DFT results

CdInGaO4 (Cm), neutral O vacancy (next to 1 Cd, 1 Ga and 2 In), 28-atom cell, from the pure elements | r²SCAN | formation energy 3.3 eV
Sc2SbSe (Pnma) | PBEsol | bulk modulus 78 GPa
BiSn₅Sb₄ (Fmmm), indium dopant on a tin site (In(Sn)) (next to 1 Bi and 5 Sb), substitution level 1/15 | PBEsol | substitution energy 0.0 eV
SnCaBa₂Te₄ (P2/m), neutral vacancy on the tellurium sublattice (V(Te)) (next to 3 Ba, 2 Ca and 1 Sn), supercell size: 32 atoms | r²SCAN | mean outward shift of the defect site's first shell of neighbours -0.063 Å | largest shift of a host atom 0.624 Å
TiHf₃Se₅Te₃ (P3m1), chlorine dopant on a selenium site (Cl(Se)) (site 5 of 5), x_Cl = 5% | HSE06+D3(BJ) | density of states within about 0.4 eV of the Fermi level 0.258 states/eV per atom
PtSe₂ (platinum diselenide) (R-3m), two-dimensional (2D) nanosheet, N = 5 layers | HSE06 | calculated smallest direct gap 1.288 eV
Cd₆S₅Se (Pmmm), iodine dopant on a sulfur site (I(S)) (site 3 of 3), substitution level 1/20 | MACE-MPA-0 (machine-learned potential) | substitution energy 0.2 eV
ordered Hf₀.₅Zr₀.₅Ni₂ (F-43m), neutral antisite nickel on the zirconium sublattice (Ni(Zr)), supercell size: 24 atoms | r2SCAN+rVV10 | density of states within about 0.4 eV of the Fermi level 0.771 states/eV per atom